* HfO2 (amorphous, 6.7 surface F per nm²), surface F atom (bonded to Hf; 1.7 Å below the adsorbate-free surface's top heavy atom) beside intact adsorbed AsH3, at a coverage of 0.84/nm²: r2SCAN ΔSCF on r2SCAN+rVV10 geometries (remark: its lab check passed, but had no case like this; one small patch, and a learned potential made the glass; the surface is metastable, as it has a lower form; a bond of the surface opens) F 1s core ionization energy (relative to the vacuum level of the surface with no adsorbate, calibrated using one experimental peak) 690.34 eV
* clean (101) face of TiO2 in the anatase structure, F atom (bonded to C; one of 7 alike) of intact adsorbed octafluorocyclobutane, at a coverage of 0.86/nm²: HSE06 ΔSCF on r2SCAN+rVV10 geometries (remark: its lab check passed, but had no case like this) F 1s core ionization energy (relative to the vacuum level of the surface with no adsorbate, calibrated using one experimental peak) 694.30 eV
* AlN(10-10) with coadsorbed OH and H, one on each first-layer Al and N atom, respectively, F atom (in F6W; bonded to W, and to Al of the surface; one of 2 alike) of reacted WF6 (turned into F6OW (with O from the slab, on Al)), at a coverage of 1.08/nm²: PBEsol ΔSCF on r2SCAN+rVV10 geometries (remark: its lab check passed, but had no case like this; the surface is metastable, as it has a lower form; other products may be lower) F 1s core ionization energy (relative to the vacuum level of the surface with no adsorbate, calibrated using one experimental peak) 690.43 eV
* bare NiSi(010), in the setting Pnma, whose b is the shortest axis, F atom (bonded to Si of the surface) of reacted TaF5 (split into F4Ta (on Si) and F (on Si)), coverage 0.89 per nm²: r2SCAN ΔSCF on r2SCAN+rVV10 geometries (remark: its lab check passed, but had no case like this; the thin slab distorts; the surface is metastable, as it has a lower form; other products may be lower) binding energy of the F 1s photoemission line (zero at the Fermi level, calibrated using one measured line) 685.13 eV
* clean (10-10) surface of GaN, F atom (bonded to Ga of the surface; F-surface Ga 1.78 Å) of reacted NF3 (split into N2 (with N from the slab, on Ga) and 3 × F (on Ga)), at a coverage of 1.01/nm²: PBEsol ΔSCF on r2SCAN+rVV10 geometries (remark: its lab check passed, but had no case like this; other products may be lower) F 1s core ionization energy (relative to the vacuum level of the surface with no adsorbate, calibrated using one experimental peak) 688.32 eV
* clean (110) surface of GaAs, F atom (bonded to Ga of the surface) of reacted ClF3 (split into Cl (on As), F (on As) and 2 × F (on Ga)), at a coverage of 0.74/nm²: r2SCAN ΔSCF on r2SCAN+rVV10 geometries (remark: its lab check passed, but had no case like this; other products may be lower) F 1s core ionization energy (relative to the vacuum level of the surface with no adsorbate, calibrated using one experimental peak) 688.75 eV
* uncovered (111) face of aluminum, F atom (bonded to C; F-C 1.34 Å; one of 2 alike) of intact adsorbed hexafluorobutadiene, at a coverage of 0.91/nm²: RPBE ΔSCF on r2SCAN+rVV10 geometries (remark: its lab check passed, but had no case like this; at best metastable, as a reacted form is lower) binding energy of the F 1s photoemission line (zero at the Fermi level, calibrated using one measured line) 686.81 eV
* amorphous In3GaZn2O8 capped with amorphous HfO2, added F atom (bonded to 2 In at 2.13 to 2.32 Å and 1 Ga at 2.17 Å; 2.8 Å into the amorphous In3GaZn2O8 from the interface) at an O vacancy with added F (charge +1; 2.8 Å into the amorphous In3GaZn2O8 from the interface) in a stack: PBEsol ΔSCF on HSE06 geometries (remark: atoms' shifts narrowly missed their lab check; one small model of the interface) XPS binding energy of F 1s from the valence-band edge of amorphous In3GaZn2O8, with single-line calibration to experiment 683.93 eV